{"formula": "MgScAlO4", "sg": "Imma, No. 74", "xc": "LAK", "remark": "doubtful: it includes the strain energy of another functional's geometry", "ΔE_mix vs. Fd-3m MgAl2O4 and Fd-3m MgSc2O4 [meV/atom]": 61.10}